intermetallic FeIrPdMn in I-4m2, no. 119 / PET-OMat-S (machine-learned potential) / lowest optical-branch frequency at the BZ center (negative for an imaginary mode) 105.7 cm-1
B2 RuGa, biaxially strained by -1.5% in the (001) plane / HSEsol / calculated VBM–CBM gap 0.00 eV
tungsten boride (WB4) in Immm, no. 71, applied [100]–[010] shear of +2.25% / DFT-HSE06 / mean density of states in a window of roughly ±0.2 eV centred on EF 0.063 states/eV per atom / strain energy 4.114 meV atom⁻¹ / shear stress component 6.993 GPa
cubic BaTiO3 in Pm-3m, at 16 GPa / DFT-r2SCAN / calculated VBM–CBM gap 2.37 eV [experimental value: BaTiO3 (Pm-3m) at ambient pressure: band gap = 3.41 eV (thermal gap from high-temperature equilibrium conductivity (above 600 C), conductivity minimum vs PO2)]
VMo2TaSe8 in P3m1, +1.5% uniaxial strain along [11-20] / r2SCAN+rVV10 / strain averaged over the two transverse directions -0.333 %
C18H4Cl4As4S4 in P-1, no. 2, uniaxial [001] strain of -3% / r2SCAN+D3(BJ) / distance from C to its farthest first-shell neighbor 1.398 Å / strain averaged over the two transverse directions 1.268 %
Ga4SnSb2Te in Fmm2, no. 42, biaxially strained by +0.8% in the (001) plane / DFT-HSE06 / V/N 29.8 A^3/atom
intermetallic Cd5Al2 in I4/mmm, no. 139, P = 2.5 GPa / DFT-r2SCAN / reflectance (589 nm) 76.18 % / n(589 nm) 3.088 / extinction coefficient at 589 nm 5.928 / n(193 nm) 0.203 / extinction coefficient at 193 nm 1.793
intermetallic Zr2PtNi in Amm2, no. 38 / DFT-r2SCAN / E_form -0.83 eV per atom
intermetallic Fe6PtPdAg2 in P4mm, no. 99 / EAM (force field) (remark: doubtful: it relaxed to a cell whose proportions differ from the given one's by over 8%) / elastic stiffness c44 87.88 GPa / Poisson's ratio (Voigt–Reuss–Hill average) 0.358 / polycrystalline longitudinal sound velocity 4.354 km s⁻¹ / transverse acoustic velocity vT in polycrystalline form 2.048 km s⁻¹ / Debye temperature ΘD from the average sound velocity 289.1 K
Mo2ReS3Se3 in Cm, no. 8 / SOGGA / mean density of states in a window of roughly ±0.2 eV centred on EF 0.444 states/eV per atom
intermetallic CrFe2Ru in P4mm, no. 99 / BEEF-vdW (remark: not the ground state) / mean density of states in a window of roughly ±0.2 eV centred on EF 1.155 states/eV per atom / Fermi velocity averaged over the Fermi surface 2.233 10⁵ m/s / spin polarisation in the vicinity of the Fermi level -3.71 % / maximum local spin moment 2.567 Bohr magnetons
rubidium lithium aluminum hydride (Rb2LiAlH6) in Fm-3m, no. 225 / DFT-r2SCAN / conduction-band effective mass 0.47 m_0
potassium aluminum indium antimonide (K2AlInSb2) in Cm, no. 8 / PET-MAD-S 1.6 (machine-learned potential) / E_form -0.47 eV per atom
Ti2PtAl3 in Cmmm / PBEsol+DMFT / largest screened d-shell local moment in the paramagnetic phase 0.271 Bohr magnetons / maximum equal-time d-shell moment 1.647 Bohr magnetons / effective mass enhancement 1.251
C2N2O6S2 in C2/c / DFT (LDA) (remark: doubtful) / conduction-band effective mass 4.03 m_0